Calculations on Au6 cluster adsorbed on monolayer MoTe2 (putative global minimum, unreacted with the surface) with PBEsol (remark: the same calculation in r2SCAN+rVV10 missed its lab check; the program warned about an electronic state) yield an energy to detach one atom as an isolated adatom of 1.85 eV.

Calculations on a 4-atom Ni nanocluster on the CH3-capped Si(111) surface, one CH3 per top Si atom (putative global minimum, unreacted with the surface) with PBEsol (remark: the same calculation in r2SCAN+rVV10 missed its lab check; an atom lies within the surface; may include a change of the surface itself; the lowest form lies wholly beneath the top layer; the flat form isn't level) yield an energy to detach one atom as an isolated adatom of 0.56 eV.